First-principles data

## N₄₈TeW₇Zr₂₄ [Cm]
r2SCAN results
energy of formation: -1.36 eV/atom